gaseous BiF2, name: bismuth difluoride
functional: ωB97M-V//ωB97X-D3(BJ)
ΔE_relax (cation, neutral geometry → cation geometry): -0.13 eV

gaseous TaH2Cl2, name: dichlorodihydridotantalum
functional: ωB97M-V//ωB97X-D3(BJ)
ΔE_relax (cation, neutral geometry → cation geometry): -0.28 eV
anion relaxation energy (E_relaxed − E_neutral geometry): -0.29 eV

gaseous TaCl, name: tantalum monochloride
functional: ωB97M-V//ωB97X-D3(BJ)
remark: a ground state's spin is unsure
ΔE_relax (cation, neutral geometry → cation geometry): -0.08 eV
anion relaxation energy (E_relaxed − E_neutral geometry): -0.11 eV

gaseous ZrF2(NMe2), name: (dimethylamido)difluorozirconium
functional: ωB97M-V//ωB97X-D3(BJ)
ΔE_relax (cation, neutral geometry → cation geometry): -0.17 eV
anion relaxation energy (E_relaxed − E_neutral geometry): -0.04 eV

gaseous c-C3F6, name: hexafluorocyclopropane
functional: ωB97M-V//ωB97X-D3(BJ)
cation relaxation energy (E_rearranged − E_neutral geometry): -2.00 eV

gaseous Zn(SiMe3), name: (trimethylsilyl)zinc
functional: ωB97M-V//ωB97X-D3(BJ)
ΔE_relax (cation, neutral geometry → cation geometry): -0.35 eV
anion relaxation energy (E_relaxed − E_neutral geometry): -0.24 eV

gaseous GeMe(CF3), name: methyl(trifluoromethyl)germanium
functional: ωB97M-V//ωB97X-D3(BJ)
ΔE_relax (cation, neutral geometry → cation geometry): -0.50 eV
anion relaxation energy (E_relaxed − E_neutral geometry): -0.13 eV

gaseous SiHClI2, name: chlorodiiodosilane
functional: ωB97M-V//ωB97X-D3(BJ)
cation relaxation energy (E_rearranged − E_neutral geometry): -0.48 eV

gaseous YCl2(NHMe), name: dichloro(methylamido)yttrium
functional: ωB97M-V//ωB97X-D3(BJ)
ΔE_relax (cation, neutral geometry → cation geometry): -0.70 eV
anion relaxation energy (E_relaxed − E_neutral geometry): -0.14 eV

gaseous InH3(NCMe), name: (acetonitrile)trihydridoindium
functional: ωB97M-V//ωB97X-D3(BJ)
adiabatic minus vertical energy of the cation (relaxed cation is a loose complex of fragments): -0.96 eV

gaseous WO2(OMe), name: methoxodioxotungsten
functional: ωB97M-V//ωB97X-D3(BJ)
ΔE_relax (cation, neutral geometry → cation geometry): -0.56 eV
anion relaxation energy (E_relaxed − E_neutral geometry): -0.20 eV

gaseous BF3(OH2), name: aquatrifluoroboron
functional: ωB97M-V//ωB97X-D3(BJ)
adiabatic minus vertical energy of the cation (relaxed cation is a loose complex of fragments): -1.71 eV